formula & symmetry & case & theory & remark & result \\
\hline
C$_{10}$H$_{12}$As$_{2}$O$_{4}$ & P-1 & - & rVV10 & doubtful & directionally averaged hole effective mass (harmonic mean) 4.020 m_e \\
C$_{14}$H$_{8}$Hg$_{2}$I$_{4}$S$_{6}$ & P-1 & ε$_{biax}$ = +2.25% in the (001) plane, all other strains zero & rVV10 & doubtful & directionally averaged hole effective mass (harmonic mean) 1.967 m_e \\
AgGaP$_{2}$SeS$_{5}$ & P1 & - & HSE06+D3 & doubtful & directionally averaged hole effective mass (harmonic mean) 1.008 m_e \\
Tl6AlGaPtO8 & F-43m & - & EV93 & doubtful & directionally averaged hole effective mass (harmonic mean) 1.656 m_e \\
LiSeAsS & Cm & +1% biaxial strain in the (100) plane & GAM & doubtful & directionally averaged hole effective mass (harmonic mean) 0.189 m_e \\
tungsten trioxide & P-42$_{1}$m & [001] axis strained uniaxially by -0.8% & r2SCAN & doubtful & directionally averaged hole effective mass (harmonic mean) 1.687 m_e \\
SnC$_{2}$N$_{2}$Te$_{2}$ & P-1 & - & LDA & - & directionally averaged hole effective mass (harmonic mean) 0.426 m_e \\
nitrogen & P6$_{3}$/mmc & +2% (0001) biaxial strain & LDA & - & directionally averaged hole effective mass (harmonic mean) 2.357 m_e; strain energy -0.113 meV atom⁻¹; average of the two in-plane principal stresses (tension taken as positive) 0.107 GPa \\
α-NiMoO4 & C2/m & +2.4% biaxial strain in the (100) plane & r2SCAN & doubtful & directionally averaged hole effective mass (harmonic mean) 4.247 m_e \\
WMoSSe3 & Pm & -0.8% uniaxial strain along [010] & mBJ & - & directionally averaged hole effective mass (harmonic mean) 0.930 m_e \\
Li$_{2}$HAsS$_{4}$ & P1 & - & GAM & - & directionally averaged hole effective mass (harmonic mean) 1.730 m_e \\
Ba$_{3}$VN$_{3}$ & Cmcm & - & r2SCAN & doubtful: the gap is so narrow that the bands may be inverted & directionally averaged hole effective mass (harmonic mean) 2.701 m_e \\